- Sc5As4Te (P63/mmc): PBEsol bulk modulus K 88 GPa
- manganese cobalt germanide Mn3Co4Ge (I4/mmm): r²SCAN bulk modulus K 206 GPa
- CuGeAsS (Pmn21): r²SCAN bulk modulus K 76 GPa
- barium gallium selenide BaGa2Se4 (Cccm): r2SCAN+rVV10 bulk modulus K 32 GPa
- yttrium chromium oxide Y2CrO6 (I-42m): r2SCAN+U bulk modulus K 133 GPa
- samarium copper antimonide SmCuSb2 (P4/nmm): PBEsol bulk modulus K 80 GPa
- chromium gallium carbide MAX phase (P63/mmc), NM calculation: r²SCAN bulk modulus K 205 GPa [experiment: Cr2GaC (MAX phase, P63/mmc): bulk modulus 188 GPa]
- SrBiFeTiO6 (R3): r²SCAN bulk modulus K 120 GPa
- ordered Hf0.875Zr0.125O2 (P-1): r²SCAN bulk modulus K 204 GPa
- NbNiSi2 (Pnma): r²SCAN bulk modulus K 170 GPa
- silver cadmium gallium telluride AgCdGaTe3 (Cc): r²SCAN bulk modulus K 43 GPa
- CrPtAl intermetallic (P63/mmc): r²SCAN bulk modulus K 158 GPa
- MgAl2GeN4 (I-42m): r2SCAN+rVV10 bulk modulus K 191 GPa
- Ag3VO4 (C2/c): r²SCAN bulk modulus K 71 GPa
- lithium lanthanum fluoride LiLaF4 (I41/a): r²SCAN bulk modulus K 74 GPa
- NaBa6 intermetallic (P-1): r²SCAN bulk modulus K 8 GPa
- YMn2PN (Cmcm): r²SCAN bulk modulus K 112 GPa
- yttrium aluminum nitride Y6Al2N (Fm-3m): r²SCAN bulk modulus K 64 GPa
- ZrTi2O (Cmmm): r²SCAN bulk modulus K 152 GPa
- NaCd2 intermetallic (P6/mmm): r2SCAN+rVV10 bulk modulus K 34 GPa
- SrNi2(AsO4)2 (R-3): r2SCAN+U bulk modulus K 73 GPa
- AcIr2Sn2 (P4/nmm): r²SCAN bulk modulus K 131 GPa
- HfPt3 intermetallic (Pmmn): r²SCAN bulk modulus K 242 GPa
- thallium manganese sulfide TlMn2S4 (P2/m): r²SCAN bulk modulus K 39 GPa
- cadmium beryllium selenide CdBe2Se3 (Cmc21): r2SCAN+rVV10 bulk modulus K 71 GPa
- Ge5Se6 (C2/m): r²SCAN bulk modulus K 38 GPa
- yttrium copper telluride Y4CuTe3 (Cmmm): r²SCAN bulk modulus K 61 GPa
- thulium ruthenium germanide Tm3Ru2Ge3 (Cmcm): PBEsol bulk modulus K 120 GPa
- Ca3Zn3Ga2 intermetallic (Cmcm): r²SCAN bulk modulus K 48 GPa
- MgZr(BO3)2 (R-3): r²SCAN bulk modulus K 149 GPa
- chromium cobalt silicide CrCoSi (Pnma): r²SCAN bulk modulus K 169 GPa
- lithium bismuth cobalt oxide Li2BiCo3O8 (R-3m): r2SCAN+U bulk modulus K 136 GPa